Calculated properties

compound, symmetry, case, functional, remark, "near-Fermi-level density of states (DOS, window half-width ≈ 0.4 eV) [states/eV per atom]"
Hf2 Nb1 O8 Zr1, "Amm2, orthorhombic", shear strain of +4.5% between the [001] and [010] directions, vdW-DF-cx, doubtful, 0.300